Simulation summary

| formula | space group | system | method | remark | result |
|---|---|---|---|---|---|
| TiTa2Ru4Al | R-3m | - | rMS-RPBEl | - | density of states N(E) averaged over approximately E_F ± 0.2 eV 0.414 states/eV per atom |
| Ti4Mo | P21/m | (010) surface, 6.5 Å film | BEEF-vdW | - | density of states N(E) averaged over approximately E_F ± 0.2 eV 1.881 states/eV per atom |
| MgZr₃Pt₂PdAl₂(110) slab | Amm2 | 5.2 Å film | optPBE-vdW | - | density of states N(E) averaged over approximately E_F ± 0.2 eV 0.850 states/eV per atom |
| Ni₄Al | - | thin (001)-oriented layer, about 7 Å thick | DFT-r2SCAN | doubtful: a missing or small moment may come from starting with too little spin, or none | density of states N(E) averaged over approximately E_F ± 0.2 eV 1.534 states/eV per atom |
| YAlSi₂ | P3̄m1 | - | DFT-r2SCAN | - | density of states N(E) averaged over approximately E_F ± 0.2 eV 0.271 states/eV per atom |
| Mg₂Sn₅(100) slab | P4/mbm | 5.2 Å film | DFT-PBEsol | doubtful | density of states N(E) averaged over approximately E_F ± 0.2 eV 0.551 states/eV per atom |
| Sr2Cu3Al6 | - | (10-10) film, about 13 Å thick (on the ordered crystal's own axes), with Ag for the outermost Cu | DFT-r2SCAN | doubtful | density of states N(E) averaged over approximately E_F ± 0.2 eV 0.369 states/eV per atom |
| Y₆Rh₅Ga(001) slab | Immm | 14.5 Å film | N12 | doubtful | density of states N(E) averaged over approximately E_F ± 0.2 eV 0.719 states/eV per atom |
| Hf₂CoAu(010) slab | P2₁/m | 8.3 Å film | DFT-HSE06 | - | density of states N(E) averaged over approximately E_F ± 0.2 eV 0.544 states/eV per atom |
| Au₅Ag | - | thin (101̄0)-oriented layer, about 9 Å thick ({11-20} on the underlying hexagonal axes), with Mg for the outermost Au | DFT-HSE06 | doubtful | density of states N(E) averaged over approximately E_F ± 0.2 eV 0.313 states/eV per atom |
| Sc₃Ir₂Ga₄(110) slab | C2/m | 7.8 Å film | DFT-PBEsol | - | density of states N(E) averaged over approximately E_F ± 0.2 eV 0.652 states/eV per atom |
| Rh₂CoAl₃(101) slab | P4/mmm | 11.1 Å film | DFT-r2SCAN | - | density of states N(E) averaged over approximately E_F ± 0.2 eV 0.372 states/eV per atom; DOS spin polarization near E_F 9.13 %; maximum site-projected spin moment 0.961 μ_B |
| HfTa2Mn3 | - | (110) film, about 9 Å thick, with Fe for the outermost Mn | DFT-r2SCAN | - | density of states N(E) averaged over approximately E_F ± 0.2 eV 0.586 states/eV per atom; DOS spin polarization near E_F -40.22 %; maximum site-projected spin moment 2.126 μ_B |
| HfZrGe₂(010) slab | Pmc2₁ | 16.0 Å film | rev-vdW-DF2 | - | density of states N(E) averaged over approximately E_F ± 0.2 eV 0.629 states/eV per atom |
| Y₆PdBi₂(101̄0) slab | P6̄2m | 21.7 Å film | DFT-PBEsol | - | density of states N(E) averaged over approximately E_F ± 0.2 eV 1.420 states/eV per atom |
| RuIr₄Co₃(110) slab | P4/mmm | 5.6 Å film | DFT-r2SCAN | doubtful | density of states N(E) averaged over approximately E_F ± 0.2 eV 0.995 states/eV per atom; DOS spin polarization near E_F -21.82 %; maximum site-projected spin moment 2.158 μ_B |